Calculated properties

Formula & Symmetry & System & Functional & Calculated E$_{g}$ [eV] & measured \\
\hline
(110) NbRh surface & Pmma & film thickness 3.7 Å & DFT (r2SCAN) & 0.00 & bulk NbRh (L1_0, P4/mmm): band gap 0 eV (a metal, no gap) \\